{"formula": "orthorhombic ordered Ba₀.₅Sr₀.₂₅Ca₀.₂₅Te", "sg": "Cmmm", "xc": "LDA (VWN)", "calculated band gap Eg [eV]": 1.51}
{"formula": "cubic AlAuScLi", "sg": "F4̄3m", "xc": "MACE-MPA-0 (machine-learned potential)", "formation energy from the elements [eV/atom]": -0.60}